C$_2$Cl$_4$N$_3$As (space group Cmcm) | TASK | calculated band gap: 3.83 eV
TaCrNi$_6$ (space group Pmm2) | PET-OMat-S (machine-learned potential) | shear modulus (Hill average): 90.14 GPa | Young's modulus (Hill average): 236.2 GPa | Poisson's ratio (Hill average): 0.310 | longitudinal speed of sound in a polycrystal: 5.595 km/s | transverse speed of sound in a polycrystal: 2.935 km/s | elastic Debye temperature: 431.7 K
ordered HgSe$_{0.75}$Te$_{0.25}$ (space group R3m), +2% (0001) biaxial strain | Stillinger-Weber (force field) | volume: 30.1 Å³/atom
SrAg$_2$SnS$_3$Se (space group P2$_1$) | evGW0@r2SCAN | calculated band gap: 1.10 eV